| Crystal | Case | Functional | Remark | Result |
|---|---|---|---|---|
| the aqueous cleavage of the Ge-Ge bond of GeH(GeH3)2-GeH3 (a cluster model of germanium) by HF with H3O⁺ | 3 further explicit waters, etchant at 1 mol/L, its parts already together, dissociative path | ωB97M-V/SMD//B3LYP-D4 | this method missed its lab check; no saddle was found, so a constrained structure stands in for it | E$_{el}$(TS2) − E$_{el}$(separated reactants) for Ge-F bond formation and H transfer 81.7 kJ mol⁻¹ |
| strained SiO$_2$ cluster model Si(OH)$_2$O(SiH$_2$O) (ring), Si-O bond of Si(OH)$_2$-O, aqueous cleavage by HF with HCl | 3 further explicit waters, etchant at 1 mol/L, its parts already together, associative path | ωB97M-V/SMD//B3LYP-D4 | this method missed its lab check; no saddle was found, so a constrained structure stands in for it | electronic energy of TS2 (Si-O bond cleavage and H transfer) relative to the separated reactants -84.3 kJ mol⁻¹ |
| the aqueous oxidation of the Si-H bond of SiH(SiH3)F-H (a cluster model of silicon) by HO2⁻ | 3 further explicit waters, etchant at 1 mol/L, multistep oxidation | ωB97M-V/SMD//B3LYP-D4 | this method missed its lab check; probably too high, as this functional overestimates saddles with a long O-O bond | electronic energy of transition state 2 with respect to the isolated reactants, H-O formation, Si-H cleavage, O-O cleavage and H transfer -13.3 kJ mol⁻¹ |
| the aqueous cleavage of the Si-Si bond of SiH2-Si on an edge of a ten-atom cage cut from silicon and capped with H, as on a (100) face (a cluster model of silicon) by OH⁻ with N(CH3)4⁺ | 3 further explicit waters, etchant at 1 mol/L, its parts already together, associative path | ωB97M-V/SMD//B3LYP-D4 | this method missed its lab check; no saddle was found, so a constrained structure stands in for it | electronic energy at the second saddle point (breaking Si···Si bond) with the separated reactants taken as zero -46.1 kJ mol⁻¹ |
| Si–C bond cleavage by HF in the low-k organosilicate cluster model Si(CH$_3$)(OH)$_2$-CH$_3$ in aqueous solution | 3 further explicit waters, etchant at 1 mol/L, dissociative path | ωB97M-V/SMD//B3LYP-D4 | this method missed its lab check; no saddle was found, so a constrained structure stands in for it | electronic energy of the second transition state relative to the separated reactants (Si-F forms and 2 H transfers) 83.1 kJ/mol |
| aqueous cleavage of the Ge-Ge bond of Ge(OGeH3)2(GeH3)-GeH3 (a cluster model of germanium under its native oxide) by HF | 3 further explicit waters, etchant at 1 mol/L, associative path | ωB97M-V/SMD//B3LYP-D4 | this method missed its lab check; no saddle was found, so a constrained structure stands in for it | electronic energy at the second saddle point (breaking Ge···Ge bond) with the separated reactants taken as zero 64.3 kJ mol⁻¹ |
| aqueous cleavage of the Si-Si bond of SiF-Si at a corner of a ten-atom cage cut from silicon and capped with H, as on a (111) face (a cluster model of silicon) by water (helped by NH3) | 3 further explicit waters, etchant at 1 mol/L, associative path | ωB97M-V/SMD//B3LYP-D4 | this method missed its lab check; no saddle was found, so a constrained structure stands in for it | electronic energy at the second saddle point (breaking Si···Si bond) with the separated reactants taken as zero -24.8 kJ mol⁻¹ |